formula, symmetry, system, method, result
WV₃C₂N₂, P6̄m2, at the lattice parameters of CrV₃C₂N₂, PBEsol+DMFT, largest persistent d-electron local moment in the paramagnet 0.268 μB; instantaneous d-shell moment (maximum over sites) 1.772 μB; mass enhancement factor 1.312
NbRu₂Zn, Fm3̄m, at the lattice parameters of WRu₂Zn, DFT-PBEsol, B0 276 GPa